Calculated properties

Al, (0001) film, about 12 Å thick by DFT-PBE (remark: doubtful) -> density of states N(E) averaged over approximately EF ± 0.2 eV 0.486 states/eV per atom
SnSiGe2 [P-4m2], neutral Sn interstitial, 32-atom cell, from the pure elements by DFT (LDA) -> energy of formation 2.9 eV
orthorhombic PbCsBr3(010) surface, d_slab = 9.1 Å by DFT-PBEsol -> calculated VBM–CBM gap 3.2 eV
ordered Si0.75Ge0.25O2 [C2/m] by DFT (LDA) -> calculated VBM–CBM gap 3.8 eV
CuRuBC(010) surface [Amm2], d_slab = 5.3 Å by rev-vdW-DF2 -> calculated VBM–CBM gap 0.0 eV
wurtzite AlN(10-10) surface [P63mc], d_slab = 8.1 Å by SCAN -> electron affinity χ 2.9 eV [measured: AlN (wurtzite, P63mc): electron affinity 1.9 eV (298 K)]
NiSi2(111) surface [Fm-3m], d_slab = 6.3 Å by DFT-r2SCAN -> E_vac − EF 4.6 eV [measured: NiSi2 (Fm-3m): work function 5.03 eV]
SrF2, (111) film, about 10 Å thick, with H for the outermost F by DFT-HSE06 -> calculated VBM–CBM gap 5.4 eV